DFT results

K3SbS4 [I-43m], (001) surface, 15.3 Å film by PW91 → valence band maximum below the vacuum level 5.53 eV
SnGe4STe4 [Cm], (010)-oriented surface, 8.4 Å slab by DFT-PBE → valence band maximum below the vacuum level 4.81 eV
AlGa4B3N4As4 [P3m1] by PET-OMat-S (machine-learned potential) → K0 117 GPa
CdAs, slab cut parallel to the (010) plane, thickness ~8 Å, Bi replacing the outermost As atoms by PBE+D4 → computed direct gap Eg,dir 0.443 eV
wurtzite HgTe [P63mc], (11-20) surface, 4.6 Å film by DFT-HSE06 → computed energy band gap 2.32 eV; vs observed: bulk HgTe (zincblende, F-43m): band gap = 0.0 eV (298 K, zero-gap, direct)
GaInAs2 [Pm], neutral Ga interstitial (Ga_i), 32-atom supercell, elemental reference states by DFT-PBE (remark: doubtful: it includes the strain energy of another functional's geometry) → defect formation energy 1.88 eV
Hf8N5 [P-4m2], neutral Hf vacancy (site 2 of 4), 26-atom cell by AM05 → density of states within about 0.4 eV of the Fermi energy 0.441 states/eV per atom
Al8Zn2NiCu [P422] by DFT-PBE (remark: doubtful: it includes the strain energy of another functional's geometry) → ΔHf -0.14 eV/atom
NbTaC2 [C2/m] by PET-OMAD-S (machine-learned potential) → K0 292 GPa
cassiterite (tin dioxide), (100)-oriented surface, 11.9 Å slab by HSE06@PBE → computed energy band gap 3.00 eV; vs observed: SnO2 (P42/mnm): band gap = 3.6 eV (n-type)
CaCu5-type lanthanum pentanickel by DFT-r2SCAN (remark: doubtful: it includes the strain energy of another functional's geometry) → ΔHf -0.25 eV/atom; vs observed: formation enthalpy = -158.9 kJ/mol (CaCu5 type)
Sn2Ge2H, two-dimensional crystal, outermost H replaced by Br by DFT-PBEsol (remark: doubtful) → workfunction 5.77 eV
Ni2Cu2N [P4/mmm] by DFT (LDA) → largest single-site spin moment (m_max) 0.000 Bohr magnetons
Mg3As2 [P42/nmc], neutral Mg vacancy (site 3 of 3), 40-atom cell by rSCAN → computed widest DOS gap near the Fermi level EF 1.646 eV, computed occupied-unoccupied gap 0.000 eV; vs observed: undoped Mg3As2 (cubic, Ia-3): band gap = 2.6 eV
TaNbW6Si6Ge2 [Fmm2] by DFT-PBEsol → ΔHf 0.01 eV/atom
platinum dibismuthide [I4/mmm], (100)-oriented surface, 5.1 Å slab by DFT-PBEsol → density of states within about 0.2 eV of the Fermi energy 0.512 states/eV per atom
Al2Ga4PAs5 [P3m1], Ti at the Ga position (TiGa) (site 4 of 4), 1/12 substitution by DFT-PBEsol → total magnetization of the cell 0.998 Bohr magnetons, largest single-site spin moment (m_max) 0.706 Bohr magnetons
disilicon dinitride oxide, slab cut parallel to the (110) plane, thickness ~14 Å, As replacing the outermost N atoms by HSE06@PBE → electron affinity 4.41 eV
orthorhombic nickel germanide [Pnma], (010)-oriented surface, 6.9 Å slab by DFT-r2SCAN → average nearest-neighbour interatomic distance 2.317 Å, separation of the film's two opposite outermost atomic planes 5.184 Å, shortest interatomic distance 2.307 Å
TaNbN2 [P-6m2], (11-20) surface, 4.4 Å film by DFT-PBEsol → specific surface energy 2.82 J m-2
SiGe [Cm], neutral vacancy on the Ge sublattice (VGe) (site 5 of 6), supercell size: 36 atoms, chemical potential limit: Ge-rich by WC (remark: doubtful: it includes the strain energy of another functional's geometry) → defect formation energy 2.98 eV
NbVO4 [I41md], (110)-oriented surface, 4.7 Å slab by DFT-HSE06 → computed energy band gap 2.77 eV
fcc barium, (111)-oriented surface, 10.7 Å slab by DFT (LDA) (remark: doubtful) → density of states within about 0.2 eV of the Fermi energy 1.752 states/eV per atom
In3YO6 [Pc] by MACE-MPA-0 (machine-learned potential) → cell volume per atom 13.2 A^3/atom